Computed values

Task: estimate the r²SCAN+SOC result for NiSe [P42/mmc].
Answer: Fermi velocity averaged over the Fermi surface 1.567 10⁵ m/s